Simulation summary

HSE06 ΔSCF on r2SCAN+rVV10 geometries run on clean monoclinic ZrO₂(1̄11) surface, surface Zr atom (bonded to 6 O, and to Cl of the adsorbate; 1.3 Å below the adsorbate-free surface's top heavy atom) beside the adsorbed product of the step MoO2Cl2 → MoO2Cl* + Cl*, adsorbate coverage of 0.75 per nm² (remark: its lab check passed, but had no case like this; the product may have lower forms; less sure for a transition metal in a compound) finished: ΔBE(Zr 3d5/2) vs. the substrate peak = 0.04 eV